Simulation summary

| Crystal | Space group | Theory | Result |
|---|---|---|---|
| Ca2IClF2 | P4mm, No. 99 | r2SCAN shifted to the HSE06 gap + SOC | refractive index perpendicular to the c axis at 589 nm 1.89; refractive index along the c axis at 589 nm 1.83 |
| Na2Mn(SO4)2 | C2/c | r2SCAN + SOC | magnetic anisotropy constant K 0.028 MJ/m³; magnetic anisotropy ΔE 0.027 meV per magnetic atom |
| MgV3O4F4 | Pm | r2SCAN+U | formation energy relative to the convex hull 87 meV atom⁻¹; mass density 3.77 g/cm³ |
| Cs6K3AlSb4 | P63/mmc | r2SCAN+rVV10 | mean energy of the filled antimony 5s states measured from the valence band edge -7.76 eV; antimony 5p occupation number per atom 4.6; mean energy of the filled antimony 5p states measured from the valence band edge -0.74 eV |
| Ce2Pt8P | Amm2, No. 38 | r²SCAN | V/N 18 Å3/atom |
| CsLa(SeO4)2 | P-3, No. 147 | r²SCAN | ΔE(VB1–VB2) 0.00 eV |
| La6Mg23S | Fm-3m, No. 225 | r²SCAN | reflectivity at 450 nm 57 %; reflectivity at 550 nm 69 %; reflectivity at 633 nm 72 %; reflectivity at 650 nm 72 % |
| Y2FePdC | P4/mmm, No. 123 | r²SCAN | mean interband ε″ (800–2500 nm) 22 |
| Sr3Zn2In2 | C2/m | r²SCAN | modulus of the indium nuclear quadrupole coupling e²Qq/h 229 MHz; highest nuclear quadrupole resonance frequency of indium 35.8 MHz |
| Cs2CeU2Se6 | C2/m | r2SCAN+rVV10 | formation energy from the elements -1.8 eV atom⁻¹ |
| Tl4Sn5S12 | P-1 | r2SCAN+rVV10 | ΔE(VB1–VB2) 0.06 eV |
| KRaAs | Pnma | r2SCAN+rVV10 | principal EFG component V_zz at the As site 3.09 ×10²¹ V/m²; electric field gradient asymmetry η at the arsenic nucleus 0.75; modulus of the arsenic nuclear quadrupole coupling e²Qq/h 23.3 MHz; highest nuclear quadrupole resonance frequency of arsenic 12.7 MHz |
| C12H14CaN4O8 | C2/c, No. 15 | r2SCAN + SOC | r2SCAN gap with SOC 3.74 eV |
| Mn4Co3Pt | Pmmm, No. 47 | r²SCAN | manganese 3d occupation number per atom 5.7; E_F-referenced center of mass of the occupied Mn 3d partial DOS -2.13 eV; cobalt 3d occupation number per atom 7.9; E_F-referenced center of mass of the occupied Co 3d partial DOS -1.65 eV; platinum 5d occupation number per atom 9.0; E_F-referenced center of mass of the occupied Pt 5d partial DOS -4.10 eV |
| TaFe4Cu | F-43m, No. 216 | r²SCAN | Im ε_inter at ħω = 0.5 eV 57; Im ε_inter at ħω = 0.75 eV 75; Im ε_inter at ħω = 1 eV 47; Im ε_inter at ħω = 1.25 eV 45; Im ε_inter at ħω = 1.5 eV 37; Im ε_inter at ħω = 2 eV 28 |
| In2SiSeS2 | C2/m, No. 12 | r2SCAN+rVV10 | density-of-states mass of conduction electrons 1.2 m_e; 300 K effective density of conduction-band states N_C 3.2e+19 per cm³; E_CB2 − E_CB1 0.33 eV; m_h* 0.55 m_e; effective hole mass for density of states calculations 1.8 m_e; effective density of states in the valence band at 300 K 5.8e+19 per cm³ |
| NiP2TeO9 | Pnma | HSE | computed energy band gap 3.2 eV |
| La2Ni3Rh | R-3m, No. 166 | r²SCAN | Im ε_inter at ħω = 3 eV 22; Im ε_inter at ħω = 5 eV 8.7 |
| Pd6InGe | P4/mmm | r²SCAN | real permittivity ε′ at 633 nm -9.5; imaginary dielectric function ε_2(633 nm) 41 |
| Ba2Ir2SnSi | P4mm, No. 99 | r2SCAN+rVV10 | single-crystal elastic constant C11 114 GPa; single-crystal elastic constant C12 32.0 GPa; single-crystal elastic constant C13 15.5 GPa; single-crystal elastic constant C33 24.0 GPa; single-crystal elastic constant C44 10.5 GPa; single-crystal elastic constant C66 58.3 GPa |
| Ba2SbS3 | Immm, No. 71 | r2SCAN+rVV10 | single-crystal elastic constant C11 58.6 GPa; single-crystal elastic constant C12 24.3 GPa; single-crystal elastic constant C13 21.3 GPa; single-crystal elastic constant C22 124 GPa; single-crystal elastic constant C23 20.8 GPa; single-crystal elastic constant C33 122 GPa |
| BiTaO4 | I41/a | r²SCAN | valence-band hole effective mass within the ab plane 1.2 m_e; m*_h,∥c 6.8 m_e |
| Tl3GeF7 | Cm, No. 8 | r2SCAN+rVV10 | computed energy band gap 3.6 eV |
| YMg2Sn | P4/mmm, No. 123 | r²SCAN | V/N 24 Å3/atom |